* Ba₂PCl (space group R3̄m), +1.5% uniaxial deformation along [11̄00]: PET-OMat-S (machine-learned potential) E_strain 1.065 meV atom⁻¹, longitudinal stress in uniaxial tension (+) or compression (−) 0.645 GPa
* rock-salt SnSe (space group Fm-3m), -1% biaxial strain in the (001) plane: PET-OMat-S (machine-learned potential) E_strain 2.249 meV atom⁻¹, ⟨σ∥⟩ (tension positive) -1.336 GPa
* rock-salt tin antimonide, +1% strain along [001], no Poisson relaxation: MACE-MPA-0 (machine-learned potential) E_strain 1.053 meV atom⁻¹, longitudinal stress in uniaxial tension (+) or compression (−) 1.127 GPa
* IGZO (InGaZnO₄) (space group R3m), -0.5% uniaxial deformation along [112̄0]: PBEsol E_strain 0.120 meV atom⁻¹, longitudinal stress in uniaxial tension (+) or compression (−) -0.811 GPa
* palladium nickel germanide (PdNiGe₂) (space group Pmn2₁), -3.6% equibiaxial strain in (001): PET-OMat-S (machine-learned potential) E_strain 20.76 meV atom⁻¹, ⟨σ∥⟩ (tension positive) -6.021 GPa
* CdHgZnTe3 (space group Imm2), +3% biaxial strain in the (001) plane, other dimensions held: CHGNet 0.3.0 (machine-learned potential) E_strain 11.63 meV atom⁻¹, ⟨σ∥⟩ (tension positive) 1.771 GPa
* ordered W₀.₅Mo₀.₅Al₅ (space group P312), +2% equibiaxial strain in (101̄0): SevenNet-l3i5 (machine-learned potential) E_strain 5.420 meV atom⁻¹, ⟨σ∥⟩ (tension positive) 2.739 GPa
* Ba3In2O6 (space group I4/mmm), +2.4% uniaxial strain along [001]: PBEsol E_strain 3.569 meV atom⁻¹, longitudinal stress in uniaxial tension (+) or compression (−) 2.959 GPa